Simulation summary

Within r2SCAN+rVV10, a single Co adatom on one pseudomorphic layer of Pd grown on Mo(110) (remark: the added element's arrangement is assumed) is found to have a distance to the nearest Pd atom (at the easiest hop's saddle) of 2.44 Å, a height above the clean surface's outermost atom (at the easiest hop's saddle) of 1.97 Å, a Bader charge (at the easiest hop's saddle) of 0.25 e and a magnitude of its Hirshfeld spin moment (at the easiest hop's saddle) of 2.33 μB. a single Mo adatom on one layer of pseudomorphic Pd on Cu(100) was studied in r2SCAN+rVV10 (remark: probably depends on the cell's size; functionals disagree on its spin; the added element's arrangement is assumed), where its distance to the nearest Pd atom (at the easiest hop's saddle) equals 2.52 Å, its height above the clean surface's outermost atom (at the easiest hop's saddle) equals 1.92 Å, its Bader charge (at the easiest hop's saddle) equals 0.67 e and its magnitude of its Hirshfeld spin moment (at the easiest hop's saddle) equals 3.62 μB. a single C adatom on the Pd(111) surface was studied in DFT (PBEsol), where its distance to the nearest Pd atom (at the easiest hop's saddle) equals 1.81 Å, its height above the clean surface's outermost atom (at the easiest hop's saddle) equals 0.78 Å, its Bader charge (at the easiest hop's saddle) equals -0.25 e and its magnitude of its Hirshfeld spin moment (at the easiest hop's saddle) equals 0.00 μB.